Calculated properties

DFT-LDA gives the (01-12) surface of YThBeAl2Si3 (P3m1) a γ$_{surf}$ of 1.26 J/m^2.
r2SCAN meta-GGA gives the (105) surface of PrSi2 (I41/amd) a γ$_{surf}$ of 0.69 J/m^2.